Simulation summary

At the r2SCAN+rVV10 level, a tetragonal CuAl2 (101)/X1-La2SiO5 (10-1) stack (remark: this method failed a lab check: work of separation) shows a work of separation of 1.16 J/m².

At the r2SCAN+rVV10 level, P41212 SiO2(001) on Pm-3m RbHgF3(100) shows a work of separation of 0.79 J/m², a shortest distance across of 1.60 Å and an interface dipole of 0.66 eV.

At the r2SCAN+rVV10 level, Pm-3m TiIr3(110) on I-42d CuGaS2(110) (remark: this method failed a lab check: work of separation) shows a work of separation of 2.62 J/m².

According to r2SCAN+rVV10, a c-BN (110)/tetragonal PbF4 (001) stack has a work of separation of 1.18 J/m², a shortest distance across of 1.39 Å and an interface dipole of -1.89 eV.

At the r2SCAN+rVV10 level, a tetragonal CoPt (101)/tetragonal Ir3Si (101) stack shows a work of separation of 4.67 J/m², a shortest distance across of 2.48 Å and a contact potential of -0.06 eV.

According to r2SCAN+rVV10, a tetragonal PbTiO3 (100)/cubic GaP (110) stack has a work of separation of 0.72 J/m², a shortest distance across of 1.95 Å and an interface dipole of -0.30 eV.

According to r2SCAN+rVV10, Pd (111) in contact with V-ended SrVO3 (001) (cubic perovskite structure) has a work of separation of 1.51 J/m², a work of adhesion (at most twice the metal's surface energy) of 1.51 J/m², a contact angle of 101 degrees and a spacing of 2.29 Å.

According to r2SCAN+rVV10, a rhombohedral SrNiF6 (10-10)/cubic LaP (100) stack has a work of separation of 3.22 J/m², a shortest distance across of 2.14 Å and an interface dipole of 3.39 eV.

According to r2SCAN+rVV10, In (101) in contact with TiO2-ended SrTiO3 (001) (cubic perovskite structure) (remark: this method failed a lab check: a work of adhesion's change between two substrates) has a work of separation of 0.70 J/m², a work of adhesion (at most twice the metal's surface energy) of 0.70 J/m² and a contact angle of 69 degrees.

According to r2SCAN+rVV10, a marcasite-type NiSb2 (110)/cubic ZnSe (110) stack (remark: this method failed a lab check: work of separation) has a work of separation of 0.53 J/m².

At the r2SCAN+rVV10 level, a fcc Rh (100)/cubic PbTiO3 (100) stack (remark: this method failed a lab check: work of separation) shows a work of separation of 2.68 J/m².

At the r2SCAN+rVV10 level, a hexagonal BeO (10-10)/tetragonal SnO (001) stack shows a work of separation of 0.28 J/m², a shortest distance across of 3.20 Å and an interface dipole of 0.16 eV.

At the r2SCAN+rVV10 level, Au (001) in contact with NbC (001) (rock salt structure) shows a work of separation of 2.00 J/m², a work of adhesion (at most twice the metal's surface energy) of 2.00 J/m², a contact angle of 64 degrees and a spacing of 2.36 Å.

At the r2SCAN+rVV10 level, Au (111) in contact with Sr-ended SrVO3 (001) (cubic perovskite structure) shows a work of separation of 1.23 J/m², a work of adhesion (at most twice the metal's surface energy) of 1.23 J/m² and a contact angle of 90 degrees.

At the r2SCAN+rVV10 level, a hexagonal V2AlC (0001)/cubic PbS (100) stack (remark: this method failed a lab check: work of separation) shows a work of separation of 3.10 J/m².

At the r2SCAN+rVV10 level, a hexagonal BaAgSb (0001)/monoclinic Ta2O5 (100) stack shows a work of separation of 0.64 J/m², a shortest distance across of 2.72 Å and an interface dipole of -2.89 eV.